First-principles data

DFT-PBEsol run on MgCd3S3Se (P3m1, no. 156), -1.2% biaxial strain parallel to (0001) finished: strain energy = 2.041 meV/atom, direction-averaged in-plane stress σ_ip (positive for tension) = -1.091 GPa
DFT-PBEsol run on RbNbS3 (Amm2, no. 38) finished: D_calc = 3.887 g cm⁻³, ⟨d_NN⟩ = 2.499 angstrom, a-axis lattice constant = 4.690 angstrom, b-axis lattice constant = 6.946 angstrom, lattice constant c = 7.201 angstrom, avg. NN distance at the Rb site (11 neighbors) = 3.431 angstrom
DSH run on ordered SrAs0.25P2.75 (P1, no. 1), same cell size and shape as Ba4AsP11 finished: calculated E_gap = 2.10 eV
optB88-vdW run on SrAgGaN (P4/nmm, no. 129), same cell size and shape as SrCuGaN (remark: doubtful) finished: N(E) within ~0.2 eV of E_F = 0.229 states/eV per atom
PET-MAD-S 1.6 (machine-learned potential) run on Ba2ZnWS6 (Fm-3m) (remark: without LO-TO splitting) finished: highest-frequency Γ mode without LO–TO splitting = 460 cm-1
MEAM (force field) run on B2 PdCu (Pm-3m, no. 221) (remark: without LO-TO splitting) finished: highest-frequency Γ mode without LO–TO splitting = 176 cm-1
PBEsol+D3(BJ) run on Ga4AlAs3N2 (C2), at 16 GPa finished: volume = 15.2 Å3/atom
DFT-PBEsol run on IrCo2GeSi2 (P4mm, no. 99) (remark: doubtful: the cell is unstable against strain in DFT) finished: elastic tensor component C11 = 308.0 GPa, elastic tensor component C12 = 189.5 GPa, elastic tensor component C13 = 157.8 GPa, elastic tensor component C33 = 277.6 GPa, elastic tensor component C44 = -68.89 GPa
PET-OMat-S (machine-learned potential) run on Ti4GaSiN2 (P-6m2, no. 187) finished: lowest q = 0 optical phonon frequency ν_opt (minus sign if imaginary) = 106.6 cm-1
r2SCAN+D3(BJ) run on Na2TlNbO4 (I-42m, no. 121), -2% biaxial strain parallel to (001) finished: calculated E_gap = 3.78 eV
DFT-HSE06 run on Zr2CoNi (P2_1/m, no. 11) finished: N(E) within ~0.2 eV of E_F = 0.628 states/eV per atom
DFT-r2SCAN run on K2Li2MgZnTe4 (Cm, no. 8) finished: D_calc = 3.764 g cm⁻³, ⟨d_NN⟩ = 2.860 angstrom, a-axis lattice constant = 18.47 angstrom, b-axis lattice constant = 4.598 angstrom, lattice constant c = 7.968 angstrom, interaxial angle β in the conventional cell = 115.5 °
DFT-HSE06 run on Hf2V3Co (R-3m, no. 166) finished: volume = 15.4 Å3/atom
DFT-HSE06 run on CoCu5 (P4/mmm, no. 123), under uniaxial strain of +2.25% in the [001] direction finished: volume = 12.2 Å3/atom
DFT-HSE06 run on cadmium selenide (P6_222, no. 180) finished: a-axis lattice constant = 4.243 angstrom, lattice constant c = 9.887 angstrom, D_calc = 6.185 g cm⁻³, ⟨d_NN⟩ = 2.686 angstrom, avg. distance from Cd to its 4 NNs = 2.686 angstrom [measured: CdSe (P63mc): density 5.74 g/cm³ (300 K)]
DFT-PBEsol run on Ir2In3 (P-3m1, no. 164) finished: lowest q = 0 optical phonon frequency ν_opt (minus sign if imaginary) = 91.00 cm-1, phonon resistivity ρ_ph perpendicular to c at T = 300 K = 14.61 uOhm cm, c-axis electron-phonon resistivity at 300 K = 29.08 uOhm cm, electron-phonon coupling strength λ = 0.417, mean free path of electrons at 300 K = 6.994 nm
DFT-PBEsol run on Zn3Se2Te (Pmm2, no. 25) finished: B_0 = 59 GPa
SCAN+rVV10 run on TaMoS3Se (P3m1, no. 156) finished: formation energy per atom = -0.98 eV atom⁻¹
DFT-PBEsol run on AuInAg2 (P4/mmm) finished: N(E) within ~0.2 eV of E_F = 0.265 states/eV per atom, Hill shear modulus = 16.06 GPa, Young's modulus (Voigt–Reuss–Hill average) = 45.81 GPa, elastic tensor component C11 = 117.6 GPa, elastic tensor component C12 = 88.98 GPa, elastic tensor component C13 = 103.4 GPa
r2SCAN+SOC run on NbHfTaC3 (Imm2, no. 44) finished: volume = 11.5 Å3/atom
DFT-PBEsol run on CaMg7O8 (P3m1) finished: lowest q = 0 optical phonon frequency ν_opt (minus sign if imaginary) = 122.9 cm-1, mean electronic dielectric constant ε_∞ = 3.142, orientationally averaged refractive index in the long-wavelength limit = 1.773, double refraction (n_e − n_o) = 0.025
SCAN+rVV10 run on SnPbSi2 (R3m, no. 160) (remark: doubtful: it includes the strain energy of another functional's geometry) finished: enthalpy of mixing ΔH_mix from the R3m end members SnSi3 and SnPb3 = 158.0 meV/atom
SCAN+rVV10 run on LiInSi2O6 (C222, no. 21) (remark: doubtful) finished: directional harmonic mean hole mass ⟨1/m_h*⟩⁻¹ = 2.402 m_0
DFT-r2SCAN run on Cs2HgGeSe4 (I-42m, no. 121), under uniaxial strain of -1.2% in the [110] direction finished: ⟨ε_⊥⟩ = 0.413 %